{"formula": "Ti5NbAl2C4", "sg": "P3m1", "case": "neutral C vacancy (site 4 of 4), 48-atom cell", "xc": "r2SCAN", "avg. 1NN radial relaxation around the defect (+ outward, − inward) [angstrom]": 0.074, "maximum atomic displacement in the host lattice [angstrom]": 0.079}
{"formula": "La4Ni3Sb8", "sg": "P-4m2", "case": "neutral nickel monovacancy (V_Ni) (site 2 of 3), 30-atom supercell", "xc": "r2SCAN", "avg. 1NN radial relaxation around the defect (+ outward, − inward) [angstrom]": -0.061, "maximum atomic displacement in the host lattice [angstrom]": 0.066}
{"formula": "MoW3", "sg": "P4/mmm", "case": "neutral tungsten on the molybdenum site (W_Mo), 32-atom supercell", "xc": "r2SCAN", "avg. 1NN radial relaxation around the defect (+ outward, − inward) [angstrom]": 0.003, "maximum atomic displacement in the host lattice [angstrom]": 0.003}
{"formula": "Nb2TiSiC4", "sg": "P3m1", "case": "neutral C vacancy (next to 4 Nb), 32-atom cell", "xc": "r2SCAN", "avg. 1NN radial relaxation around the defect (+ outward, − inward) [angstrom]": -0.186, "maximum atomic displacement in the host lattice [angstrom]": 0.217}
{"formula": "Hf3S4Se6Ti2", "case": "neutral titanium monovacancy (V_Ti) (next to 4 S and 2 Se) in a sheet, 30-atom supercell", "xc": "r2SCAN", "remark": "doubtful: the cell, or its vacuum, may be too small for this result", "avg. 1NN radial relaxation around the defect (+ outward, − inward) [angstrom]": 0.206, "maximum atomic displacement in the host lattice [angstrom]": 0.693}
{"formula": "As2Ga6P3Sb", "sg": "Pmm2", "case": "neutral antimony on the phosphorus site (Sb_P) (site 2 of 3), 24-atom supercell", "xc": "r2SCAN", "avg. 1NN radial relaxation around the defect (+ outward, − inward) [angstrom]": 0.180, "maximum atomic displacement in the host lattice [angstrom]": 0.209}
{"formula": "In2Al5Sb7", "sg": "Imm2", "case": "neutral Sb vacancy (site 1 of 4), 28-atom cell", "xc": "PBEsol", "avg. 1NN radial relaxation around the defect (+ outward, − inward) [angstrom]": -0.314, "maximum atomic displacement in the host lattice [angstrom]": 0.723}
{"formula": "TiGaF6", "sg": "R-3", "case": "neutral Ti vacancy, 32-atom cell", "xc": "r2SCAN", "avg. 1NN radial relaxation around the defect (+ outward, − inward) [angstrom]": 0.292, "maximum atomic displacement in the host lattice [angstrom]": 0.311}
{"formula": "Si6GeSn5", "sg": "Cm", "case": "neutral Ge-on-Si antisite (site 3 of 6), 36-atom cell", "xc": "r2SCAN", "avg. 1NN radial relaxation around the defect (+ outward, − inward) [angstrom]": 0.037, "maximum atomic displacement in the host lattice [angstrom]": 0.054}
{"formula": "AlCoPdSc", "sg": "F-43m", "case": "neutral cobalt monovacancy (V_Co), 32-atom supercell", "xc": "r2SCAN", "avg. 1NN radial relaxation around the defect (+ outward, − inward) [angstrom]": -0.005, "maximum atomic displacement in the host lattice [angstrom]": 0.094}
{"formula": "Cu2GaGeLa", "sg": "I4mm", "case": "neutral copper monovacancy (V_Cu), 25-atom supercell", "xc": "r2SCAN", "avg. 1NN radial relaxation around the defect (+ outward, − inward) [angstrom]": -0.006, "maximum atomic displacement in the host lattice [angstrom]": 0.108}
{"formula": "Ag3Au12Ti", "sg": "P4/mmm", "case": "neutral titanium on the silver site (Ti_Ag) (site 1 of 2), 32-atom supercell", "xc": "r2SCAN", "avg. 1NN radial relaxation around the defect (+ outward, − inward) [angstrom]": -0.026, "maximum atomic displacement in the host lattice [angstrom]": 0.038}
{"formula": "Ta2Co2AlSb", "sg": "I-42d", "case": "neutral Co vacancy, 24-atom cell", "xc": "r2SCAN", "avg. 1NN radial relaxation around the defect (+ outward, − inward) [angstrom]": -0.050, "maximum atomic displacement in the host lattice [angstrom]": 0.165}
{"formula": "Hf3Ru4Zr", "sg": "Pmmm", "case": "neutral ruthenium monovacancy (V_Ru) (next to 6 Hf and 2 Zr), 32-atom supercell", "xc": "r2SCAN", "avg. 1NN radial relaxation around the defect (+ outward, − inward) [angstrom]": -0.050, "maximum atomic displacement in the host lattice [angstrom]": 0.061}
{"formula": "Pd5Ag2Te", "sg": "I4mm", "case": "neutral Ag vacancy, 32-atom cell", "xc": "r2SCAN", "avg. 1NN radial relaxation around the defect (+ outward, − inward) [angstrom]": -0.037, "maximum atomic displacement in the host lattice [angstrom]": 0.235}
{"formula": "P4Ru6Zr", "sg": "P-6m2", "case": "neutral ruthenium monovacancy (V_Ru) (11-fold site), 33-atom supercell", "xc": "r2SCAN", "avg. 1NN radial relaxation around the defect (+ outward, − inward) [angstrom]": -0.066, "maximum atomic displacement in the host lattice [angstrom]": 0.248}